[PBE+D3(BJ)] Bi2Sb2Se3Te3 (R3m), +2% uniaxial strain along [1-100]: lattice parameter a = 4.265 Å, cell parameter along the c axis = 57.78 Å, D_calc = 7.101 g/cc, average nearest-neighbour interatomic distance = 2.985 Å, shortest Sb nearest-neighbour distance = 2.983 Å, longest Sb–X distance (X = first-shell neighbor) = 3.035 Å
[PBEsol] Li4VH4 (I4/m) (remark: not the ground state): lattice parameter a = 6.439 Å, D_calc = 1.660 g/cc, average nearest-neighbour interatomic distance = 1.907 Å
[PBE+D3(BJ)] SnMoSe4 (P-3m1): lattice parameter a = 3.506 Å, cell parameter along the c axis = 24.84 Å, D_calc = 6.663 g/cc, average nearest-neighbour interatomic distance = 2.646 Å
[r2SCAN] In₆As₅N (No. 157), biaxial ε∥ = -2.4%, (0001) plane: lattice parameter a = 7.054 Å, cell parameter along the c axis = 6.943 Å, D_calc = 5.980 g/cc, average nearest-neighbour interatomic distance = 2.419 Å, shortest N nearest-neighbour distance = 2.178 Å, longest N–X distance (X = first-shell neighbor) = 2.191 Å